Relaxed structures from a DFT study of interstitial H near the interface of nitrided SiO2 on Si0.75Ge0.25(110) strained to Si

They can include metastable forms and reference structures, such as a clean host or a free molecule. Learned potentials proposed many of the starting structures, and made any amorphous part.

A periodic cell (Ge24H5N8O68Si131, net moment 1 μB), relaxed in r2SCAN:
236
Lattice="10.8886 0 0 0 11.5491 0 -0.7137 -0.4219 31.6983" pbc="T T T"
Si 1.348 7.775 0.504
Si 2.525 5.644 0.665
Si 7.764 1.776 0.858
Si 7.961 5.516 0.917
Si 6.687 7.495 0.894
Si 2.812 9.543 0.872
Si 6.548 11.347 0.916
Si 7.96 9.457 1.007
Si 1.24 11.35 0.976
Si 2.339 1.888 1.069
Si 6.515 3.7 1.135
Si 1.07 3.86 1.087
Ge 10.794 7.61 2.598
Si 9.318 1.781 2.706
Si 3.781 5.726 2.72
Si 9.318 5.698 2.818
Si 3.784 1.748 2.925
Si 10.595 3.757 2.938
Ge 5.306 7.54 2.854
Si 3.954 9.503 2.886
Si 9.344 9.515 2.883
Si 5.223 11.432 2.864
Si 10.719 11.417 2.877
Ge 5.1 3.745 2.987
Si 7.951 1.803 4.669
Si 2.494 5.679 4.693
Si 1.129 7.574 4.708
Si 6.629 3.748 4.817
Si 1.146 3.757 4.79
Si 7.983 5.681 4.774
Si 6.603 7.554 4.846
Ge 2.517 9.499 4.795
Ge 7.964 9.508 4.829
Si 1.091 11.416 4.847
Si 6.582 11.461 4.777
Ge 2.472 1.786 4.881
Si 3.899 5.647 6.613
Ge 9.267 1.796 6.689
Si 5.293 3.758 6.741
Si 9.326 5.699 6.701
Si 10.672 7.612 6.672
Ge 3.913 1.812 6.831
Ge 10.695 3.757 6.75
Si 5.237 7.581 6.751
Si 3.899 9.509 6.759
Si 9.311 9.511 6.791
Si 5.285 11.409 6.756
Si 10.66 11.404 6.766
Ge 2.497 5.62 8.543
Si 1.14 7.588 8.607
Si 6.612 -0.114 8.707
Si 7.928 1.82 8.692
Si 1.147 3.681 8.712
Si 6.569 3.752 8.698
Ge 7.97 5.674 8.663
Si 6.599 7.619 8.686
Si 2.553 9.461 8.688
Si 7.979 9.517 8.727
Ge 1.157 11.408 8.715
Si 2.523 1.806 8.77
Si 9.306 1.801 10.616
Si -0.181 3.688 10.646
Ge 5.167 3.833 10.643
Si 3.679 5.99 10.597
H 2.719 7.253 10.594
Si -0.139 7.614 10.616
Si 5.321 7.652 10.641
Si 3.873 9.49 10.646
Si -0.217 -0.123 10.672
Ge 5.223 -0.09 10.675
Si 3.833 1.858 10.707
Ge 9.372 5.669 10.657
Si 9.339 9.501 10.659
Si 7.93 1.815 12.532
Si 1.176 -0.147 12.576
Si 1.134 3.656 12.595
Si 6.568 3.726 12.578
Ge 2.465 5.627 12.631
Ge 7.952 5.667 12.645
Si 1.122 7.609 12.616
Si 6.584 7.61 12.603
Si 2.54 9.487 12.593
Ge 7.983 9.527 12.647
Si 6.584 -0.081 12.655
Si 2.526 1.764 12.662
Ge -0.172 -0.144 14.549
Ge 9.27 1.809 14.509
Si -0.243 3.743 14.481
Si 5.245 3.66 14.503
Ge 3.947 5.644 14.543
Si -0.228 7.61 14.549
Si 5.264 7.645 14.537
Si 3.9 9.557 14.528
Si 5.295 -0.119 14.649
Si 3.867 1.761 14.626
Si 9.342 5.674 14.584
Si 9.311 9.509 14.644
Si 1.107 3.726 16.361
Si 6.545 3.687 16.418
Si 2.491 5.601 16.402
Ge 1.269 7.626 16.418
Si 6.664 7.664 16.431
Si 2.427 1.817 16.522
Ge 7.911 5.642 16.514
Si 2.584 9.597 16.466
Si 1.104 -0.126 16.566
Ge 7.934 1.781 16.55
Si 6.582 -0.198 16.684
Si 8.07 9.521 16.651
Si 3.917 5.648 18.205
Si 5.22 7.57 18.227
Si 5.214 3.727 18.317
Si -0.155 3.78 18.308
Si 9.435 5.706 18.328
Si -0.012 7.514 18.385
Si -0.245 -0.069 18.546
Si 3.746 1.795 18.457
Si 9.35 1.874 18.462
Si 3.8 9.389 18.472
Si 5.074 -0.098 18.566
Si 9.477 9.39 18.618
O 0.97 3.984 19.517
O 6.335 4.02 19.529
H 8.487 1.939 19.676
O 3.197 5.855 19.671
O 5.967 7.458 19.69
O 2.743 8.91 19.663
O 0.738 0.218 19.836
O 9.053 5.943 19.942
N 0.65 7.1 19.993
O 8.623 9.049 19.995
O 5.634 0.417 20.087
N 3.163 1.431 20.121
Si 1.852 8.078 20.76
Si 1.667 1.053 20.854
Si 10.282 6.346 20.967
Si 4.623 1.3 21.054
Si 1.056 3.918 21.143
Si 6.007 4.052 21.127
O 4.965 2.854 21.346
Si 3.446 5.691 21.265
Si 5.92 7.147 21.272
O 0.889 2.344 21.489
Si 8.546 8.47 21.517
N 5.193 5.559 21.55
O 1.11 9.251 21.609
O 2.517 4.424 21.675
N -0.221 4.883 21.811
O 7.425 7.332 21.757
O 7.346 3.581 21.927
N 2.819 7.171 21.924
O 9.84 7.578 21.936
O 2.018 0.126 22.118
O 5.137 8.314 22.09
O 8.303 9.77 22.42
O 4.676 0.658 22.528
O 8.243 0.916 22.549
Si 1.715 10.233 22.736
Si 7.812 2.438 23.01
Si 3.808 8.139 23.001
O 3.082 9.555 23.279
Si 10.018 4.506 23.377
Si 8.047 11.04 23.361
O 9.188 3.103 23.582
Si 5.515 0.771 23.909
O 6.481 2.121 23.948
O 8.994 5.661 23.859
O 0.661 10.435 23.908
O 6.538 11.057 23.963
O 0.492 4.477 24.268
O 4.239 7.574 24.46
O 9.056 10.883 24.604
O 6.761 6.857 24.721
O 4.414 0.69 25.104
Si -0.332 10.639 25.134
Si 8.172 6.176 25.161
Si 5.344 6.986 25.494
Si 0.938 5.2 25.635
O 0.804 6.836 25.592
O 4.84 5.524 25.908
O 9.059 7.326 25.868
O 0.064 0.422 25.969
O 2.405 4.653 26.05
H 7.892 5.061 26.072
O -0.191 9.323 26.076
Si -0.353 7.735 26.352
Si 4.138 -0.066 26.51
O 4.953 10.109 26.498
O -0.23 4.777 26.679
Si 3.843 4.69 26.832
O 5.564 7.741 26.924
O 2.607 11.083 26.92
O 4.647 3.291 27.042
Si -0.428 0.818 27.457
O 8.973 0.177 27.6
Si 5.623 9.189 27.634
O 4.743 0.81 27.718
O -0.438 2.4 27.699
O 7.144 9.7 27.842
O -0.252 7.449 27.943
Si -0.176 3.949 28.049
Si 4.849 2.296 28.308
O 3.596 5.329 28.306
Si 1.897 10.749 28.354
O 0.615 0.16 28.517
O 1.496 9.203 28.604
Si 8.209 10.672 28.559
O 1.281 4.179 28.685
O 9.62 4.556 29.075
O 4.814 9.233 29.067
O 6.205 2.292 29.191
Si 0.71 7.886 29.161
O 9.349 9.732 29.213
O 3.635 2.696 29.279
Si 2.335 5.227 29.33
O 1.787 6.729 29.454
O 2.966 11.065 29.546
O 7.448 -0.005 29.688
O 8.609 2.396 29.973
Si 7.268 1.531 30.181
Si 4.006 10.021 30.252
Si 9.141 3.845 30.443
H 2.705 0.978 30.727
N -0.097 8.033 30.69
Si 9.678 9.347 30.744
Si 3.432 3.1 30.831
N 2.654 4.649 30.913
O 8.088 4.805 31.206
O 3.133 9.074 31.248
O 4.982 10.905 31.186
N 2.62 1.735 31.4
O -0.499 3.509 31.386
H 5.074 7.11 31.404
O 8.287 8.938 31.433
O -0.567 10.666 31.449
O 4.883 3.343 31.481

A periodic cell (Ge24H5N8O68Si131, net moment 1 μB), relaxed in r2SCAN:
236
Lattice="10.8886 0 0 0 11.5491 0 -0.7137 -0.4219 31.6983" pbc="T T T"
Si 1.347 7.771 0.505
Si 2.522 5.64 0.671
Si 7.764 1.773 0.859
Si 7.959 5.51 0.917
Si 6.686 7.488 0.894
Si 2.812 9.54 0.867
Si 6.548 11.343 0.916
Si 7.958 9.451 1.008
Si 1.238 11.346 0.975
Si 2.338 1.883 1.069
Si 6.513 3.695 1.137
Si 1.069 3.855 1.09
Ge 10.792 7.604 2.599
Si 9.315 1.78 2.709
Si 3.777 5.72 2.733
Si 9.314 5.693 2.819
Si 3.783 1.741 2.926
Si 10.595 3.755 2.941
Ge 5.306 7.532 2.853
Si 3.958 9.497 2.876
Si 9.343 9.51 2.884
Si 5.225 11.427 2.865
Si 10.715 11.415 2.876
Ge 5.096 3.739 2.988
Si 7.948 1.808 4.671
Si 2.495 5.672 4.715
Si 1.127 7.563 4.709
Si 6.617 3.748 4.823
Si 1.143 3.752 4.796
Si 7.978 5.675 4.774
Si 6.602 7.55 4.845
Ge 2.513 9.49 4.776
Ge 7.967 9.501 4.834
Si 1.093 11.407 4.842
Si 6.589 11.459 4.776
Ge 2.469 1.781 4.88
Ge 9.275 1.784 6.684
Si 3.884 5.656 6.655
Si 9.319 5.681 6.701
Si 10.672 7.586 6.674
Si 3.906 9.514 6.727
Si 5.284 11.412 6.747
Ge 3.91 1.813 6.829
Si 5.284 3.762 6.753
Ge 10.702 3.752 6.763
Si 5.235 7.579 6.75
Si 9.314 9.489 6.797
Si 10.652 11.394 6.752
Ge 2.528 5.679 8.64
Si 1.135 7.622 8.616
Si 2.522 9.513 8.617
Ge 1.139 -0.1 8.702
Si 7.936 1.786 8.684
Si 1.161 3.725 8.728
Si 6.596 3.709 8.687
Ge 7.966 5.659 8.668
Si 6.588 7.601 8.69
Si 7.971 9.499 8.726
Si 6.601 11.402 8.702
Si 2.521 1.833 8.768
Si 9.305 1.793 10.617
Si -0.185 3.689 10.646
Ge 5.227 3.711 10.641
Si 3.898 5.684 10.602
Si -0.154 7.643 10.618
Si 5.293 7.559 10.639
H 2.72 8.068 10.63
Si 3.74 9.315 10.644
Si -0.219 -0.12 10.673
Si 3.828 1.78 10.707
Ge 9.377 5.674 10.657
Si 9.323 9.511 10.659
Ge 5.205 11.381 10.677
Si 7.936 1.783 12.539
Ge 2.494 5.689 12.535
Si 1.159 -0.107 12.591
Si 1.15 3.705 12.578
Si 6.595 3.686 12.589
Ge 7.947 5.654 12.64
Si 1.119 7.646 12.611
Si 6.572 7.594 12.598
Ge 7.976 9.508 12.65
Si 6.574 -0.114 12.663
Si 2.524 1.794 12.664
Si 2.513 9.54 12.662
Ge 9.278 1.799 14.513
Si -0.236 3.741 14.467
Si 5.235 3.669 14.491
Ge 3.929 5.655 14.502
Si 5.261 7.643 14.536
Ge -0.18 -0.151 14.563
Si 3.865 1.766 14.626
Si 9.334 5.659 14.583
Si -0.227 7.586 14.551
Si 9.316 9.488 14.639
Si 3.908 9.563 14.559
Si 5.295 -0.113 14.66
Si 1.105 3.725 16.357
Si 6.532 3.693 16.413
Si 2.497 5.596 16.384
Ge 1.27 7.617 16.42
Si 6.663 7.663 16.428
Si 2.424 1.816 16.522
Ge 7.931 1.792 16.548
Ge 7.906 5.641 16.516
Si 2.58 9.592 16.484
Si 1.105 -0.131 16.571
Si 8.073 9.517 16.647
Si 6.59 -0.194 16.685
Si 3.918 5.645 18.196
Si 5.221 7.567 18.226
Si 5.21 3.723 18.316
Si -0.156 3.781 18.305
Si 9.431 5.705 18.329
Si -0.014 7.511 18.386
Si -0.249 -0.069 18.547
Si 3.745 1.79 18.456
Si 9.347 1.877 18.46
Si 3.802 9.386 18.481
Si 5.078 -0.1 18.566
Si 9.476 9.387 18.617
O 0.969 3.983 19.514
O 6.334 4.012 19.527
H 8.487 1.943 19.676
O 3.194 5.858 19.662
O 5.973 7.451 19.685
O 2.746 8.912 19.673
O 0.732 0.217 19.837
O 9.052 5.939 19.943
N 0.648 7.098 19.994
O 8.622 9.045 19.994
O 5.636 0.416 20.087
N 3.163 1.424 20.119
Si 1.85 8.076 20.763
Si 1.666 1.05 20.854
Si 10.281 6.344 20.968
Si 4.622 1.297 21.054
Si 1.055 3.917 21.14
Si 6.005 4.048 21.124
O 4.963 2.851 21.345
Si 3.445 5.69 21.257
Si 5.921 7.142 21.267
O 0.89 2.343 21.488
N 5.191 5.556 21.544
Si 8.545 8.467 21.516
O 1.106 9.248 21.614
O 2.518 4.422 21.667
N -0.22 4.881 21.811
O 7.424 7.329 21.758
O 7.344 3.579 21.924
N 2.818 7.167 21.923
O 9.838 7.576 21.937
O 2.015 0.124 22.118
O 5.135 8.31 22.082
O 8.301 9.768 22.418
O 4.676 0.654 22.528
O 8.242 0.914 22.547
Si 1.715 10.23 22.737
Si 7.811 2.436 23.008
Si 3.809 8.136 22.996
O 3.085 9.552 23.274
Si 10.019 4.503 23.378
Si 8.047 11.038 23.36
O 9.187 3.101 23.58
Si 5.514 0.769 23.909
O 6.48 2.119 23.947
O 8.996 5.659 23.86
O 0.667 10.431 23.914
O 6.538 11.056 23.964
O 0.492 4.473 24.269
O 4.242 7.572 24.456
O 9.059 10.88 24.601
O 6.761 6.852 24.721
O 4.413 0.689 25.103
Si -0.331 10.636 25.135
Si 8.172 6.172 25.162
Si 5.345 6.983 25.492
Si 0.937 5.198 25.636
O 0.802 6.834 25.592
O 4.837 5.523 25.909
O 9.058 7.321 25.871
O 0.062 0.42 25.97
O 2.403 4.651 26.054
H 7.892 5.055 26.071
O -0.194 9.32 26.078
Si -0.354 7.732 26.354
Si 4.137 -0.067 26.509
O 4.953 10.109 26.497
O -0.231 4.775 26.681
Si 3.842 4.689 26.834
O 5.564 7.74 26.921
O 2.606 11.08 26.918
O 4.647 3.291 27.044
Si -0.428 0.817 27.459
O 8.973 0.176 27.602
Si 5.624 9.188 27.631
O 4.74 0.809 27.717
O -0.436 2.398 27.701
O 7.144 9.699 27.84
O -0.251 7.445 27.945
Si -0.175 3.947 28.051
Si 4.847 2.295 28.309
O 3.596 5.328 28.309
Si 1.897 10.747 28.354
O 0.615 0.158 28.518
O 1.495 9.201 28.605
Si 8.208 10.67 28.559
O 1.281 4.178 28.689
O 9.621 4.553 29.078
O 4.816 9.231 29.065
O 6.203 2.289 29.192
Si 0.711 7.883 29.163
O 9.347 9.729 29.214
O 3.634 2.696 29.281
Si 2.336 5.226 29.334
O 1.788 6.729 29.458
O 2.968 11.063 29.544
O 7.446 -0.009 29.688
O 8.608 2.392 29.971
Si 7.267 1.528 30.181
Si 4.006 10.018 30.249
Si 9.14 3.839 30.445
H 2.702 0.976 30.726
N -0.099 8.029 30.691
Si 9.676 9.343 30.745
Si 3.43 3.097 30.834
N 2.653 4.648 30.919
O 8.086 4.799 31.207
O 3.13 9.07 31.241
O 4.981 10.899 31.187
N 2.616 1.732 31.399
O -0.501 3.502 31.389
H 5.073 7.105 31.403
O 8.286 8.934 31.435
O -0.569 10.663 31.448
O 4.881 3.337 31.483

A periodic cell (Ge24H5N8O68Si131, charge -1), relaxed in r2SCAN:
236
Lattice="10.8886 0 0 0 11.5491 0 -0.7137 -0.4219 31.6983" pbc="T T T"
Si 1.339 7.773 0.516
Si 2.517 5.642 0.681
Si 7.758 1.774 0.867
Si 7.954 5.511 0.924
Si 6.682 7.491 0.903
Si 2.806 9.541 0.881
Si 6.541 11.344 0.925
Si 7.955 9.454 1.016
Si 1.233 11.348 0.988
Si 2.335 1.884 1.081
Si 6.506 3.697 1.142
Si 1.063 3.856 1.099
Ge 10.786 7.606 2.604
Si 9.31 1.781 2.719
Si 3.775 5.722 2.74
Si 9.306 5.696 2.827
Si 3.778 1.744 2.936
Si 10.589 3.758 2.949
Ge 5.303 7.536 2.864
Si 3.952 9.499 2.891
Si 9.336 9.511 2.893
Si 5.22 11.429 2.874
Si 10.71 11.414 2.888
Ge 5.094 3.741 2.995
Si 7.943 1.808 4.683
Si 2.493 5.676 4.723
Si 1.124 7.568 4.711
Si 1.139 3.759 4.803
Si 6.613 3.751 4.833
Si 7.974 5.68 4.787
Ge 2.514 9.492 4.801
Ge 7.962 9.503 4.846
Si 6.58 11.459 4.789
Ge 2.46 1.784 4.889
Si 6.594 7.553 4.861
Si 1.089 11.405 4.853
Ge 9.284 1.787 6.688
Si 3.875 5.657 6.67
Si 9.318 5.695 6.713
Si 10.682 7.595 6.677
Ge 3.899 1.812 6.838
Si 5.274 3.761 6.76
Ge 10.698 3.761 6.771
Si 5.224 7.583 6.767
Si 3.888 9.512 6.772
Si 9.312 9.491 6.808
Si 5.273 11.412 6.762
Si 10.655 11.394 6.769
Si 1.124 7.612 8.635
Si 7.949 1.797 8.682
Si 1.159 3.717 8.734
Si 6.598 3.708 8.684
Ge 2.515 5.672 8.655
Ge 7.944 5.667 8.667
Si 6.564 7.612 8.715
Si 2.527 9.485 8.695
Si 7.95 9.513 8.727
Ge 1.149 11.43 8.718
Si 6.605 11.43 8.705
Si 2.519 1.825 8.785
Si 9.31 1.797 10.623
Ge 5.229 3.738 10.633
Si 3.877 5.694 10.615
Si -0.227 7.635 10.573
Si -0.222 -0.123 10.681
Si 3.854 1.797 10.707
Si -0.19 3.695 10.653
Ge 9.34 5.664 10.661
Si 5.233 7.589 10.652
Si 3.805 9.432 10.666
Si 9.293 9.521 10.661
Ge 5.212 11.383 10.669
H 2.356 7.691 10.905
Si 1.331 7.644 12.302
Si 7.941 1.796 12.549
Si 1.164 -0.104 12.6
Si 1.141 3.68 12.593
Si 6.593 3.695 12.588
Ge 2.518 5.615 12.561
Si 6.557 7.605 12.589
Si 2.56 9.588 12.641
Si 6.579 -0.091 12.653
Si 2.527 1.79 12.654
Ge 7.934 5.663 12.655
Ge 7.965 9.519 12.66
Si -0.126 7.596 14.39
Ge 9.279 1.805 14.521
Si 5.242 3.665 14.496
Si -0.249 3.753 14.47
Ge 3.938 5.647 14.526
Si 5.257 7.648 14.536
Ge -0.191 -0.154 14.56
Si 3.866 1.766 14.623
Si 9.371 5.711 14.565
Si 9.352 9.448 14.62
Si 3.911 9.578 14.562
Si 5.305 -0.105 14.656
Si 1.108 3.732 16.349
Si 6.547 3.699 16.41
Si 2.488 5.611 16.39
Ge 1.246 7.625 16.366
Si 6.67 7.666 16.423
Si 2.421 1.818 16.514
Ge 7.924 5.649 16.491
Si 2.574 9.587 16.48
Si 1.105 -0.131 16.564
Ge 7.935 1.794 16.553
Si 8.089 9.516 16.622
Si 6.602 -0.195 16.679
Si 3.914 5.653 18.191
Si 5.224 7.571 18.217
Si 5.21 3.731 18.303
Si -0.152 3.784 18.295
Si 9.438 5.711 18.313
Si 3.749 1.792 18.444
Si -0.003 7.515 18.359
Si -0.245 -0.071 18.539
Si 9.356 1.878 18.46
Si 3.803 9.389 18.47
Si 5.083 -0.099 18.554
Si 9.479 9.385 18.598
O 0.973 3.989 19.511
O 6.329 4.016 19.526
H 8.504 1.946 19.682
O 3.202 5.863 19.666
O 5.964 7.457 19.687
O 2.762 8.92 19.684
O 0.733 0.213 19.839
O 9.058 5.942 19.934
N 0.655 7.104 19.983
O 8.624 9.046 19.982
O 5.638 0.417 20.084
N 3.164 1.428 20.116
Si 1.667 1.051 20.846
Si 1.854 8.078 20.754
Si 4.623 1.298 21.045
Si 10.288 6.349 20.951
Si 1.058 3.919 21.133
Si 6.002 4.05 21.119
Si 3.447 5.692 21.257
Si 5.921 7.143 21.265
O 4.966 2.849 21.352
O 0.893 2.346 21.485
Si 8.549 8.466 21.499
N 5.193 5.556 21.55
O 1.109 9.246 21.615
O 2.519 4.425 21.67
N -0.216 4.887 21.807
O 7.426 7.331 21.754
O 7.344 3.583 21.922
N 2.818 7.169 21.926
O 9.841 7.576 21.928
O 2.014 0.129 22.118
O 5.142 8.308 22.095
O 8.306 9.767 22.409
O 4.675 0.654 22.523
O 8.244 0.915 22.541
Si 1.719 10.233 22.731
Si 7.812 2.438 22.999
Si 3.808 8.136 22.995
O 3.089 9.556 23.274
Si 8.049 11.037 23.347
Si 10.019 4.509 23.366
O 9.187 3.104 23.574
Si 5.516 0.767 23.9
O 6.484 2.117 23.944
O 8.994 5.662 23.857
O 0.675 10.431 23.916
O 6.542 11.055 23.956
O 0.485 4.476 24.271
O 4.235 7.575 24.462
O 9.061 10.882 24.591
O 6.755 6.851 24.724
O 4.419 0.685 25.101
Si -0.331 10.636 25.128
Si 8.168 6.171 25.157
Si 5.338 6.986 25.494
Si 0.93 5.198 25.639
O 0.797 6.834 25.599
O 4.832 5.526 25.915
O 9.052 7.318 25.873
O 0.058 0.418 25.969
O 2.397 4.652 26.056
H 7.889 5.052 26.065
O -0.202 9.32 26.075
Si -0.362 7.733 26.356
Si 4.138 -0.067 26.508
O 4.956 10.111 26.503
O -0.235 4.772 26.686
Si 3.835 4.691 26.839
O 5.561 7.741 26.925
O 2.608 11.079 26.917
O 4.641 3.293 27.049
Si -0.432 0.813 27.458
O 8.97 0.172 27.602
Si 5.621 9.187 27.639
O 4.737 0.813 27.716
O -0.441 2.395 27.701
O 7.142 9.695 27.849
O -0.262 7.452 27.948
Si -0.18 3.944 28.055
Si 4.842 2.296 28.315
O 3.588 5.328 28.313
Si 1.897 10.744 28.353
O 0.614 0.155 28.515
O 1.494 9.199 28.602
Si 8.205 10.671 28.566
O 1.278 4.173 28.69
O 9.617 4.55 29.082
O 4.809 9.229 29.07
O 6.198 2.29 29.196
Si 0.703 7.885 29.167
O 9.346 9.734 29.22
O 3.627 2.695 29.285
Si 2.328 5.224 29.34
O 1.777 6.725 29.452
O 2.966 11.062 29.543
O 7.44 -0.005 29.688
O 8.601 2.393 29.973
Si 7.26 1.53 30.192
Si 4.001 10.018 30.258
Si 9.136 3.838 30.452
H 2.69 0.976 30.73
N -0.102 8.032 30.694
Si 3.423 3.097 30.84
Si 9.674 9.347 30.753
N 2.647 4.648 30.922
O 8.084 4.799 31.211
O 3.12 9.073 31.247
O 4.978 10.9 31.189
N 2.605 1.733 31.401
O -0.502 3.498 31.391
H 5.072 7.11 31.409
O 8.28 8.94 31.437
O 4.875 3.335 31.485
O -0.569 10.667 31.453

A periodic cell (Ge24H5N8O68Si131, charge -1), relaxed in r2SCAN:
236
Lattice="10.8886 0 0 0 11.5491 0 -0.7137 -0.4219 31.6983" pbc="T T T"
Si 1.317 7.755 0.506
Si 2.504 5.626 0.659
Si 7.735 1.759 0.863
Si 7.932 5.497 0.916
Si 6.662 7.478 0.892
Si 2.78 9.524 0.873
Si 6.519 11.328 0.92
Si 7.935 9.439 1.005
Si 1.209 11.334 0.98
Si 2.305 1.874 1.066
Si 6.482 3.684 1.133
Si 1.04 3.848 1.086
Ge 10.761 7.592 2.6
Si 9.284 1.763 2.711
Si 3.751 5.712 2.692
Si 9.284 5.678 2.822
Si 3.749 1.732 2.92
Si 10.564 3.737 2.934
Ge 5.28 7.52 2.851
Si 3.922 9.476 2.881
Si 9.311 9.496 2.883
Si 5.178 11.411 2.854
Si 10.687 11.399 2.88
Ge 5.064 3.731 2.983
Si 7.899 1.776 4.66
Si 2.466 5.662 4.669
Si 1.097 7.549 4.708
Si 1.116 3.741 4.79
Si 6.591 3.734 4.823
Si 7.951 5.664 4.784
Si 6.571 7.536 4.845
Ge 2.488 9.472 4.79
Ge 7.919 9.497 4.823
Si 1.068 11.389 4.844
Si 6.533 11.443 4.763
Ge 2.439 1.766 4.878
Si 3.879 5.647 6.552
Ge 9.231 1.752 6.659
Ge 10.647 3.721 6.736
Si 9.302 5.681 6.706
Si 10.632 7.602 6.665
Ge 3.892 1.805 6.825
Si 5.266 3.753 6.759
Si 5.217 7.57 6.762
Si 3.879 9.495 6.757
Si 9.27 9.497 6.785
Si 5.259 11.396 6.758
Si 10.635 11.377 6.761
Ge 2.198 5.636 8.188
Si 1.076 7.657 8.599
Si 7.93 1.796 8.683
Si 1.093 3.649 8.688
Si 6.591 3.724 8.683
Ge 7.949 5.675 8.671
Si 6.563 7.615 8.706
Si 2.544 9.476 8.695
Si 7.96 9.502 8.738
Ge 1.148 11.42 8.707
Si 6.605 11.417 8.701
Si 2.526 1.817 8.778
H 3.28 5.751 9.586
Si 9.319 1.805 10.612
Si -0.15 7.641 10.626
Si 3.856 9.482 10.645
Si -0.205 -0.107 10.675
Ge 5.242 -0.119 10.685
Si 3.852 1.823 10.708
Si -0.173 3.694 10.651
Ge 5.295 3.712 10.686
Ge 9.385 5.679 10.653
Si 5.322 7.667 10.697
Si 9.341 9.522 10.655
Si 4.114 5.734 10.92
Si 1.197 -0.106 12.579
Si 7.994 1.799 12.563
Si 1.173 3.708 12.575
Si 6.653 3.697 12.62
Ge 2.506 5.693 12.629
Ge 7.972 5.685 12.644
Si 6.616 7.643 12.622
Si 1.145 7.653 12.592
Si 2.554 9.529 12.602
Si 6.616 -0.073 12.67
Si 2.552 1.802 12.666
Ge 8.022 9.547 12.672
Ge 9.339 1.816 14.525
Si 5.271 3.689 14.507
Si -0.199 3.771 14.472
Si -0.184 7.623 14.545
Si 3.929 9.582 14.536
Ge -0.114 -0.129 14.573
Si 3.901 1.788 14.632
Ge 3.967 5.676 14.557
Si 9.378 5.695 14.571
Si 5.293 7.671 14.552
Si 5.324 -0.095 14.657
Si 9.366 9.531 14.651
Si 1.141 3.75 16.361
Si 6.574 3.713 16.423
Si 2.527 5.62 16.428
Ge 1.31 7.644 16.424
Si 6.699 7.688 16.445
Si 2.465 1.844 16.527
Ge 7.97 1.807 16.547
Ge 7.947 5.666 16.509
Si 2.624 9.616 16.481
Si 1.154 -0.106 16.584
Si 6.62 -0.177 16.683
Si 8.11 9.541 16.65
Si 3.948 5.666 18.22
Si 5.257 7.585 18.24
Si 5.247 3.745 18.326
Si -0.123 3.796 18.306
Si 9.467 5.723 18.325
Si 0.021 7.529 18.384
Si -0.214 -0.054 18.549
Si 3.782 1.811 18.457
Si 9.381 1.892 18.463
Si 3.838 9.403 18.48
Si 5.113 -0.082 18.567
Si 9.507 9.403 18.616
O 1.001 3.999 19.522
O 6.362 4.036 19.55
H 8.526 1.957 19.683
O 3.23 5.873 19.69
O 5.983 7.474 19.716
O 2.784 8.928 19.682
O 0.757 0.228 19.852
O 9.081 5.961 19.941
N 0.679 7.113 19.999
O 8.649 9.054 19.995
O 5.666 0.435 20.096
N 3.189 1.441 20.124
Si 1.881 8.091 20.763
Si 1.694 1.065 20.858
Si 10.31 6.359 20.965
Si 4.646 1.312 21.056
Si 1.079 3.93 21.146
Si 6.023 4.063 21.142
Si 3.469 5.704 21.281
Si 5.941 7.155 21.293
O 4.983 2.865 21.364
O 0.918 2.357 21.497
Si 8.569 8.473 21.513
N 5.213 5.569 21.576
O 1.135 9.263 21.616
O 2.535 4.44 21.691
N -0.204 4.891 21.81
O 7.45 7.336 21.77
O 7.359 3.589 21.948
N 2.84 7.185 21.938
O 9.864 7.587 21.941
O 2.042 0.141 22.127
O 5.165 8.319 22.125
O 8.315 9.774 22.416
O 4.695 0.664 22.531
O 8.249 0.917 22.553
Si 1.737 10.247 22.74
Si 7.822 2.438 23.019
Si 3.823 8.148 23.016
O 3.102 9.567 23.293
Si 10.027 4.506 23.369
Si 8.055 11.038 23.359
O 9.204 3.098 23.585
Si 5.525 0.767 23.914
O 8.996 5.655 23.853
O 0.679 10.447 23.91
O 6.496 2.116 23.964
O 6.548 11.053 23.967
O 0.497 4.475 24.265
O 4.236 7.573 24.478
O 9.066 10.877 24.6
O 6.755 6.841 24.723
O 4.419 0.676 25.105
Si -0.323 10.638 25.131
Si 8.174 6.171 25.153
Si 5.342 6.972 25.502
Si 0.933 5.193 25.637
O 0.803 6.829 25.596
O 4.834 5.51 25.912
O 9.058 7.329 25.85
O 0.059 0.421 25.97
O 2.398 4.641 26.052
H 7.902 5.058 26.07
O -0.184 9.318 26.067
Si -0.356 7.732 26.347
Si 4.128 -0.082 26.508
O 4.933 10.087 26.498
O -0.246 4.768 26.67
Si 3.835 4.676 26.835
O 5.565 7.724 26.933
O 2.594 11.076 26.913
O 4.636 3.275 27.042
Si -0.442 0.811 27.457
O 8.962 0.164 27.594
Si 5.609 9.175 27.639
O 4.735 0.794 27.714
O -0.458 2.393 27.695
O 7.127 9.696 27.839
O -0.272 7.444 27.937
Si -0.198 3.943 28.044
Si 4.832 2.279 28.311
O 3.584 5.315 28.306
Si 1.883 10.738 28.349
O 0.604 0.154 28.515
O 1.475 9.194 28.594
Si 8.194 10.665 28.559
O 1.262 4.173 28.67
O 9.595 4.546 29.066
O 4.795 9.213 29.067
O 6.186 2.279 29.193
Si 0.69 7.877 29.16
O 9.332 9.721 29.208
O 3.609 2.674 29.271
Si 2.316 5.216 29.325
O 1.77 6.72 29.436
O 2.955 11.05 29.536
O 7.433 -0.013 29.683
O 8.588 2.386 29.968
Si 7.248 1.52 30.191
Si 3.984 10.002 30.254
Si 9.118 3.835 30.441
H 2.668 0.96 30.72
N -0.123 8.016 30.682
Si 9.654 9.331 30.742
Si 3.401 3.08 30.826
N 2.629 4.632 30.901
O 8.063 4.791 31.202
O 3.099 9.061 31.24
O 4.963 10.886 31.179
N 2.577 1.72 31.387
O -0.514 3.502 31.371
H 5.056 7.091 31.395
O 8.257 8.927 31.421
O -0.59 10.65 31.443
O 4.853 3.314 31.473
